Computed values

Within PBEsol on HSE06 geometries, indium incorporated on the hafnium sublattice neighboring fluorine incorporated on the oxygen sublattice in baddeleyite-type HfO2 (charge +1, spin 1/2, on the O site with 3 Hf at a mean 2.08 Å, about C1 symmetry, nucleus: O with 2 Hf at 2.04 to 2.10 Å and 1 In at 2.09 Å, 2.81 Å from the atom with the most spin) is found to have a ¹⁷O isotropic hyperfine coupling constant of -3.81 MHz, a ¹⁷O anisotropic HFCC A_aniso (A∥ = A_iso + 2A_aniso) of -9.05 MHz, a ¹⁷O quadrupolar coupling constant CQ of -1.96 MHz and a spin density integrated over the atom's Voronoi cell of 0.057 electrons. Titanium incorporated on the zirconium sublattice neighboring hafnium incorporated on the zirconium sublattice in m-ZrO2 (charge -2, spin 1, about C1 symmetry, nucleus: O with 2 Zr at 1.98 to 2.08 Å and 1 Ti at 2.15 Å, 2.15 Å from the atom with the most spin) was studied in DD-PBE0 on HSE06 geometries, where its ¹⁷O isotropic hyperfine coupling constant equals 1.32 MHz, its ¹⁷O anisotropic HFCC A_aniso (A∥ = A_iso + 2A_aniso) equals 0.47 MHz, its ¹⁷O quadrupolar coupling constant CQ equals 0.34 MHz and its spin density integrated over the atom's Voronoi cell equals 0.019 electrons. Nitrogen incorporated on the oxygen sublattice neighboring fluorine incorporated on the oxygen sublattice in alpha-Al2O3 (charge -1, spin 1/2, about C1 symmetry, nucleus: O with 4 Al at 1.82 to 2.01 Å, 3.46 Å from the atom with the most spin) was studied in HSE06 (remark: this charge is never the stable one), where its ¹⁷O isotropic hyperfine coupling constant equals -22.2 MHz, its ¹⁷O anisotropic HFCC A_aniso (A∥ = A_iso + 2A_aniso) equals -1.17 MHz, its ¹⁷O quadrupolar coupling constant CQ equals 1.98 MHz, its η equals 0.39, its spin density integrated over the atom's Voronoi cell equals 0.021 electrons and its integrated s spin density inside the atomic PAW sphere equals 0.002 electrons. Within PBEsol on HSE06 geometries, Sc on Hf's site next to interstitial H in HfZrO4 in Pc (polar orthorhombic phase, Hf and Zr in alternate (001) planes, charge +1, spin 1/2, about C1 symmetry, nucleus: O with 2 Hf at 2.02 to 2.23 Å and 1 Zr at 2.17 Å, 2.57 Å from the atom with the most spin) is found to have a ¹⁷O isotropic hyperfine coupling constant of -10.3 MHz, a ¹⁷O anisotropic HFCC A_aniso (A∥ = A_iso + 2A_aniso) of -21.3 MHz, a ¹⁷O quadrupolar coupling constant CQ of 1.86 MHz and a spin density integrated over the atom's Voronoi cell of 0.137 electrons. A potassium interstitial defect neighboring germanium incorporated on the silicon sublattice in α-quartz SiO2 in P3_221 (charge 0, spin 1/2, about C1 symmetry, nucleus: O with 1 Si at 1.60 Å, 1 Ge at 1.86 Å and 1 K at 2.46 Å, 1.86 Å from the atom with the most spin) was studied in r2SCAN on HSE06 geometries (remark: this charge is never the stable one; in a test radical the isotropic part was over 25% off the all-electron value), where its ¹⁷O isotropic hyperfine coupling constant equals -52.7 MHz and its ¹⁷O anisotropic HFCC A_aniso (A∥ = A_iso + 2A_aniso) equals -6.83 MHz. Within HSE06, lanthanum incorporated on the hafnium sublattice in zircon-type HfSiO4 (charge 0, spin 1/2, about C1 symmetry, nucleus: O with 1 Si at 1.66 Å and 2 Hf at 2.18 to 2.29 Å, 2.25 Å from the atom with the most spin) (remark: the defect's images may have set the spin's place) is found to have a ¹⁷O isotropic hyperfine coupling constant of -53.6 MHz, a ¹⁷O anisotropic HFCC A_aniso (A∥ = A_iso + 2A_aniso) of -55.8 MHz, a ¹⁷O quadrupolar coupling constant CQ of 4.07 MHz, a η of 0.85, a spin density integrated over the atom's Voronoi cell of 0.333 electrons and an integrated s spin density inside the atomic PAW sphere of 0.009 electrons. Within PBEsol on HSE06 geometries, scandium incorporated on the magnesium sublattice neighboring scandium incorporated on the magnesium sublattice in MgO (charge 0, spin 1, about D2h symmetry, nucleus: O with 5 Mg at 2.07 to 2.12 Å and 1 Sc at 2.25 Å, 2.25 Å from the atom with the most spin, mean of 4 alike) is found to have a ¹⁷O isotropic hyperfine coupling constant of -0.64 MHz, a ¹⁷O anisotropic HFCC A_aniso (A∥ = A_iso + 2A_aniso) of -0.60 MHz and a spin density integrated over the atom's Voronoi cell of 0.020 electrons. Bismuth incorporated on the yttrium sublattice in cubic Y2O3 (charge -3, spin 1/2, on the Y site with 6 O at a mean 2.28 Å, about C1 symmetry, nucleus: O with 3 Y at 2.13 to 2.25 Å, 2.85 Å from the atom with the most spin) was studied in DD-PBE0 on HSE06 geometries (remark: this charge is never the stable one), where its ¹⁷O isotropic hyperfine coupling constant equals -49.1 MHz, its ¹⁷O anisotropic HFCC A_aniso (A∥ = A_iso + 2A_aniso) equals -10.3 MHz, its ¹⁷O quadrupolar coupling constant CQ equals -1.31 MHz and its spin density integrated over the atom's Voronoi cell equals 0.083 electrons. Within DD-PBE0 on HSE06 geometries, silicon incorporated on the germanium sublattice neighboring nitrogen incorporated on the oxygen sublattice in rutile GeO2 (charge 0, spin 1/2, about C2v symmetry, nucleus: O with 3 Ge at 1.87 to 1.90 Å, 2.88 Å from the atom with the most spin, mean of 2 alike) is found to have a ¹⁷O isotropic hyperfine coupling constant of 2.74 MHz, a ¹⁷O anisotropic HFCC A_aniso (A∥ = A_iso + 2A_aniso) of 0.28 MHz, a ¹⁷O quadrupolar coupling constant CQ of 7.79 MHz and a spin density integrated over the atom's Voronoi cell of -0.004 electrons.